Computed values

According to DFT (PBEsol), AuBiTe2O8 (No. 3) (at a pressure of 8 GPa) has a calculated Eg of 0.00 eV.
At the HSE06@PBE level, ordered Ge1.5Si1.5N4 (No. 6) shows a calculated Eg of 4.82 eV.
According to hybrid DFT (HSE06), C (Fd-3m) has a calculated Eg of 5.32 eV. When it is measured, the band gap is 5.5 eV (diamond, bulk).
At the HSE06@PBE level, Li2HfWSe6 (No. 146) shows a calculated Eg of 0.85 eV.